First-principles data

InTaOBr<sub>4</sub> (C2) | r²SCAN+rVV10 | conduction-band effective mass: 0.78 m₀
MnCoPt<sub>2</sub>Ni<sub>2</sub> intermetallic (P2/m), (0 0 1) slab, 12.7 Å thick film | HSE06 | calculated band gap: 0.0 eV